Calculated properties

We ran PBEsol on Si: the Si(001) surface with 1 B, 1 P and 1 H added, and 1 Si removed, structure 7283dc and found that its energy referenced to the starting point is -0.67 eV.
When a Ti5Sn3C3(0001) slab (R3m, no. 160) is calculated with PET-MAD, the energy of the H2 dissociation transition state, optimised and evaluated with a machine-learned interatomic potential is 1.00 eV, the ΔE_ads of undissociated H2 (relaxed and computed with an ML potential) is -0.12 eV and the dissociative adsorption energy of H2 with fragments on neighboring sites, relaxed and evaluated with a machine-learned potential is 0.30 eV.
We ran HSE06+D3 on ordered Ga0.5Al0.5N (R3m, no. 160) and found that its net magnetization is 0.00 μB/atom.
When the WC/HfO2(2.8 nm)/SiO2(0.4 nm) MOS structure whose oxygen and contact planes respectively contain 1 N and 2 Pt is calculated with PBEsol rigid separation, the work of separation W_sep is 4.58 J/m2.
When Pd5SnP (P4/mmm, no. 123) is calculated with r2SCAN, the ΔHf is -0.55 eV/atom.
When thallium(I) metaborate (TlBO2) (Cmc21, no. 36) is calculated with HSE06, the theoretical Eg^dir is 3.97 eV.
When ZnThN2 (P3m1) is calculated with r2SCAN, the net magnetization is 0.00 μB/atom.
We ran PBEsol on Ti3Ge (I-4, no. 82) and found that its volume is 16.3 Å^3/atom.